Calculated properties

NiPd5 (10-10) (R32), 4.0 Å film by DFT (r2SCAN) -> work function 4.5 eV
AgAlHfPd (F-43m), Sn substituting for Al (SnAl), 1 in 8 by vdW-DF2 (remark: doubtful: it includes the strain energy of another functional's geometry) -> substitutional energy 0.9 eV
copper(II) tetracyanidoborate (CuB2C8N8) (C2/m) by r²SCAN+D3(BJ)-ATM -> atomic volume 15 Å³ per atom
F3Fr2HNi (Fmm2) by hybrid DFT (HSE06) (remark: doubtful) -> mh* (harmonic average over directions) 7.332 m_e
Ba2F2Fe2OSe2 (I4/mmm) by hybrid DFT (HSE06) -> largest on-site spin moment 3.499 μB
alpha-O4Sr2V (100), 7.6 Å film by DFT (r2SCAN) -> work function 2.5 eV
Ru3Co3Ni2Al4 (P2/m), (100) surface, 12.1 Å film by hybrid DFT (HSE06) -> net spin moment 0.5 Bohr magnetons per atom
CaAg2GeF8 (Cmmm), (010) surface, 3.8 Å film by HISS -> calculated direct band gap 5.274 eV
wurtzite beryllium monoxide (P63mc), Sb substituting for Be (SbBe), 1 in 24 by DFT-PBEsol -> substitutional energy 10.9 eV
LiTlCl4 (C2/m), sheet, 3 layers by r²SCAN+D4 -> electron effective mass 0.52 m_e
Nb8Fe (Fmmm), (001) surface, 13.6 Å film by DFT (r2SCAN) -> surface energy per unit area 2.4 J/m^2
Ga6Rh4Sr (P-6m2), neutral H at an interstitial site (H(i)), 33-atom cell by DFT (r2SCAN) -> D(E) averaged from about 0.4 eV below to about 0.4 eV above EF 0.383 states/eV per atom